## second intermediate in the aqueous cleavage of the Si-N bond of Si(NH2)3-NHSi(OH)3 (a cluster model of silicon nitride) by acid hydrolysis with H3O⁺, 3 further explicit waters, etchant at 1 mol/L, associative path; at this point: adduct
ωB97M-V/SMD//B3LYP-D4 results
Wiberg bond order between the central Si and the leaving N: 0.70
central Si atomic charge (IAO): 1.73 e
partial charge on the leaving nitrogen from intrinsic atomic orbital analysis: -1.21 e
Si-O Wiberg bond order (new bond): 0.52

## water-solvated Si(SiH3)2(NH2)-NHSiH3, reactant state, dash marks the bond to be attacked
ωB97M-V/SMD//B3LYP-D4 results
Wiberg bond order between the central Si and the leaving N: 0.79
central Si atomic charge (IAO): 0.91 e
partial charge on the leaving nitrogen from intrinsic atomic orbital analysis: -1.18 e
HOMO energy: -9.337 eV
LUMO eigenvalue (state may have diffuse character): 0.945 eV

## the third intermediate in the aqueous cleavage of the Si-N bond of Si(OSiH3)(NH2)2-NHSiH3 (a cluster model of silicon oxynitride) by water, 3 further explicit waters, in pure water, associative path; at this point: adduct
ωB97M-V/SMD//B3LYP-D4 results
Wiberg bond order between the central Si and the leaving N: 0.37
central Si atomic charge (IAO): 1.75 e
partial charge on the leaving nitrogen from intrinsic atomic orbital analysis: -0.94 e

## third intermediate in the aqueous cleavage of the Si-N bond of SiH2(NH2)-NHSiH3 (a cluster model of hydrogen-rich nitride or polysilazane) by water, 3 further explicit waters, in pure water, associative path; at this point: adduct
ωB97M-V/SMD//B3LYP-D4 results
Wiberg bond order between the central Si and the leaving N: 0.36
central Si atomic charge (IAO): 1.26 e
partial charge on the leaving nitrogen from intrinsic atomic orbital analysis: -0.94 e
Si-O Wiberg bond order (new bond): 0.90

## second intermediate for Si-N bond breaking in Si3N4 wet etching by aqueous HF (cluster model Si(NH2)2F-NHSiH3), 6 further explicit waters, etchant at 1 mol/L, associative path; at this point: adduct
ωB97M-V/SMD//B3LYP-D4 results
Wiberg bond order between the central Si and the leaving N: 0.65
central Si atomic charge (IAO): 1.82 e
partial charge on the leaving nitrogen from intrinsic atomic orbital analysis: -1.20 e
Si-O Wiberg bond order (new bond): 0.39

## intermediate in the aqueous cleavage of the Si-N bond of Si(OH)3-NH2 (a cluster model of silicon nitride) by H2F3⁻, 3 further explicit waters, etchant at 1 mol/L, associative path; at this point: adduct
ωB97M-V/SMD//B3LYP-D4 results
Wiberg bond order between the central Si and the leaving N: 0.42
central Si atomic charge (IAO): 1.90 e
partial charge on the leaving nitrogen from intrinsic atomic orbital analysis: -0.77 e
Si-F Wiberg bond order (new bond): 0.50

## second transition state in the aqueous cleavage of the Si-N bond of Si(OSiH3)3-NHSiH3 (a cluster model of silicon oxynitride) by acid hydrolysis with H3O⁺, 3 further explicit waters, etchant at 1 mol/L, associative path; at this point: Si-N breaks and H transfer
ωB97M-V/SMD//B3LYP-D4 results
Wiberg bond order between the central Si and the leaving N: 0.18
central Si atomic charge (IAO): 1.92 e
partial charge on the leaving nitrogen from intrinsic atomic orbital analysis: -0.98 e

## first transition state in the aqueous cleavage of the Si-N bond of Si(NH2)3-NH2 (a cluster model of silicon nitride) by HO2⁻ (keeping its O-O bond), 3 further explicit waters, etchant at 1 mol/L, associative path; at this point: Si-O forms
ωB97M-V/SMD//B3LYP-D4 results
Wiberg bond order between the central Si and the leaving N: 0.82
central Si atomic charge (IAO): 1.71 e
partial charge on the leaving nitrogen from intrinsic atomic orbital analysis: -1.04 e
Wiberg bond index of the forming Si–O bond: 0.17

## the second intermediate in the aqueous cleavage of the Si-N bond of Si(NH2)3-N(CH3)SiH3 (a cluster model of SiCN) by acid hydrolysis with H3O⁺, 3 further explicit waters, etchant at 1 mol/L, associative path; at this point: adduct
ωB97M-V/SMD//B3LYP-D4 results
Wiberg bond order between the central Si and the leaving N: 0.69
central Si atomic charge (IAO): 1.71 e
partial charge on the leaving nitrogen from intrinsic atomic orbital analysis: -1.02 e
Si-O Wiberg bond order (new bond): 0.51

## fourth transition state in the aqueous cleavage of the Si-N bond of Si(NH2)(OH)2-NH2 (a cluster model of silicon nitride) by OH⁻, 3 further explicit waters, etchant at 1 mol/L, associative path; at this point: H transfer
ωB97M-V/SMD//B3LYP-D4 results
Wiberg bond order between the central Si and the leaving N: 0.54
central Si atomic charge (IAO): 1.79 e
partial charge on the leaving nitrogen from intrinsic atomic orbital analysis: -0.90 e

## the second transition state in the aqueous cleavage of the Si-N bond of Si(NH2)2F-NHSiH3 (a cluster model of silicon nitride) by HO2⁻ (keeping its O-O bond), 3 further explicit waters, etchant at 1 mol/L, associative path; at this point: H transfer
ωB97M-V/SMD//B3LYP-D4 results
Wiberg bond order between the central Si and the leaving N: 0.47
central Si atomic charge (IAO): 1.77 e
partial charge on the leaving nitrogen from intrinsic atomic orbital analysis: -1.06 e

## first intermediate in the aqueous cleavage of the Si-N bond of Si(NH2)2-NH in the ring Si(NH2)2NH(SiH2NH)2 (a cluster model of silicon nitride) by acid hydrolysis with H3O⁺, 3 further explicit waters, etchant at 1 mol/L, associative path; at this point: adduct
ωB97M-V/SMD//B3LYP-D4 results
Wiberg bond order between the central Si and the leaving N: 0.70
central Si atomic charge (IAO): 1.71 e
partial charge on the leaving nitrogen from intrinsic atomic orbital analysis: -1.17 e
Si-O Wiberg bond order (new bond): 0.39

## seventh intermediate in the aqueous cleavage of the Si-N bond of Si(NH2)3-NHSi(CH3)3 (a cluster model of SiCN) by H3PO4, 3 further explicit waters, etchant at 1 mol/L, associative path; at this point: adduct
ωB97M-V/SMD//B3LYP-D4 results
Wiberg bond order between the central Si and the leaving N: 0.49
central Si atomic charge (IAO): 1.73 e
partial charge on the leaving nitrogen from intrinsic atomic orbital analysis: -0.90 e

## second transition state for cleavage of the Si-N bond in the silicon nitride cluster model Si(OH)3-N(SiH3)2 by aqueous NH2O⁻, 3 further explicit waters, etchant at 1 mol/L, associative path; at this point: Si-N breaks
ωB97M-V/SMD//B3LYP-D4 results
Wiberg bond order between the central Si and the leaving N: 0.25
central Si atomic charge (IAO): 1.86 e
partial charge on the leaving nitrogen from intrinsic atomic orbital analysis: -1.35 e

## fourth intermediate in the aqueous cleavage of the Si-N bond of Si(NH2)3-NHBH2 (a cluster model of SiBN) by HF with H3O⁺, 3 further explicit waters, etchant at 1 mol/L, its parts already together, associative path; at this point: adduct
ωB97M-V/SMD//B3LYP-D4 results
Wiberg bond order between the central Si and the leaving N: 0.61
central Si atomic charge (IAO): 1.79 e
partial charge on the leaving nitrogen from intrinsic atomic orbital analysis: -0.92 e

## the intermediate in the aqueous cleavage of the Si-N bond of Si(OH)3-NHSi(OH)3 (a cluster model of silicon nitride) by HF with H3O⁺, 3 further explicit waters, etchant at 1 mol/L, its parts already together, associative path; at this point: adduct
ωB97M-V/SMD//B3LYP-D4 results
Wiberg bond order between the central Si and the leaving N: 0.40
central Si atomic charge (IAO): 1.92 e
partial charge on the leaving nitrogen from intrinsic atomic orbital analysis: -0.96 e
Si-F Wiberg bond order (new bond): 0.54

## second intermediate for Si-N bond breaking in Si3N4 wet etching by aqueous NH3 (cluster model Si(NH2)2F-NHSiH3), 3 further explicit waters, etchant at 1 mol/L, associative path; at this point: adduct
ωB97M-V/SMD//B3LYP-D4 results
Wiberg bond order between the central Si and the leaving N: 0.73
central Si atomic charge (IAO): 1.80 e
partial charge on the leaving nitrogen from intrinsic atomic orbital analysis: -1.19 e
Si-O Wiberg bond order (new bond): 0.74

## the first intermediate in the aqueous cleavage of the Si-N bond of Si(NHSiH3)(OH)2-NHSiH3 (a cluster model of silicon nitride) by acid hydrolysis with H3O⁺, 3 further explicit waters, etchant at 1 mol/L, associative path; at this point: adduct
ωB97M-V/SMD//B3LYP-D4 results
Wiberg bond order between the central Si and the leaving N: 0.74
central Si atomic charge (IAO): 1.81 e
partial charge on the leaving nitrogen from intrinsic atomic orbital analysis: -1.18 e

## the second transition state in the aqueous cleavage of the Si-N bond of Si(OH)3-NH2 (a cluster model of silicon nitride) by OH⁻ with N(CH3)4⁺, 3 further explicit waters, etchant at 1 mol/L, its parts already together, associative path; at this point: H transfer
ωB97M-V/SMD//B3LYP-D4 results
Wiberg bond order between the central Si and the leaving N: 0.55
central Si atomic charge (IAO): 1.83 e
partial charge on the leaving nitrogen from intrinsic atomic orbital analysis: -0.91 e

## third transition state in the aqueous cleavage of the Si-N bond of Si(NHSiH3)2F-NHSiH3 (a cluster model of silicon nitride) by acid hydrolysis with H3O⁺, 3 further explicit waters, etchant at 1 mol/L, associative path; at this point: H transfer
ωB97M-V/SMD//B3LYP-D4 results
Wiberg bond order between the central Si and the leaving N: 0.62
central Si atomic charge (IAO): 1.80 e
partial charge on the leaving nitrogen from intrinsic atomic orbital analysis: -1.06 e

## second transition state in the aqueous cleavage of the Si-N bond of Si(OH)3-NH2 (a cluster model of silicon nitride) by acid hydrolysis with H3O⁺, no further explicit waters, etchant at 1 mol/L, associative path; at this point: Si-N breaks and H transfer
ωB97M-V/SMD//B3LYP-D4 results
Wiberg bond order between the central Si and the leaving N: 0.07
central Si atomic charge (IAO): 1.98 e
partial charge on the leaving nitrogen from intrinsic atomic orbital analysis: -0.86 e

## the second intermediate in the aqueous cleavage of the Si-N bond of Si(NH2)3-NH2 (a cluster model of silicon nitride) by water (helped by acetic acid), 3 further explicit waters, etchant at 1 mol/L, associative path; at this point: adduct
ωB97M-V/SMD//B3LYP-D4 results
Wiberg bond order between the central Si and the leaving N: 0.37
central Si atomic charge (IAO): 1.72 e
partial charge on the leaving nitrogen from intrinsic atomic orbital analysis: -0.77 e
Si-O Wiberg bond order (new bond): 0.56

## the second transition state in the aqueous cleavage of the Si-N bond of Si(NH2)(OH)2-NH2 (a cluster model of silicon nitride) by F⁻, 3 further explicit waters, etchant at 1 mol/L, associative path; at this point: H transfer
ωB97M-V/SMD//B3LYP-D4 results
Wiberg bond order between the central Si and the leaving N: 0.53
central Si atomic charge (IAO): 1.84 e
partial charge on the leaving nitrogen from intrinsic atomic orbital analysis: -0.90 e